Simulation summary

We ran DFT-HSE06 on substitutional osmium on the hafnium site (OsHf) in monoclinic hafnia (net spin 1 μB at charge -3 and 0 μB at charge -4, in a metastable form at charge -3) (remark: one charge is never the lowest (negative U); the host also self-traps holes; such values missed their lab check) and found that its PL FWHM (0 K, hole capture, initial charge -4) is 0.50 eV.